| compound | space group | method | result |
|---|---|---|---|
| Al5P2AsSb2 | R3m | PBEsol | C13 36.22 GPa; C33 133.8 GPa; C44 31.06 GPa; Poisson's ratio (Voigt–Reuss–Hill average) 0.272; empirical Vickers hardness estimate 5.435 GPa; longitudinal wave speed cL in a polycrystal 5.705 km s⁻¹ |
| Sn2Ge7Si3 | P3m1 | r²SCAN | lowest zone-centre optic mode frequency (negative when imaginary) 38.54 cm-1 |